First-principles data

| compound | symmetry | theory | electron effective mass [m_e] |
|---|---|---|---|
| Ca2AlNbO6 | C2/m | PBEsol | 1.12 |
| NaHg2AlS4 | I-42m | PBEsol | 0.15 |